Calculated properties

Task: estimate the r2SCAN result for C in hcp Ru at the symmetric tilt grain boundary with boundary plane (11-21) and rotation axis [1-100] (area per solute atom of 0.84 nm²) (remark: not checked against measurements; the host has moments that may be an artifact).
Answer: E<sub>seg</sub>^FS (interstitial site in bulk Ru → most stable site on either fracture surface, negative = bound) -1.72 eV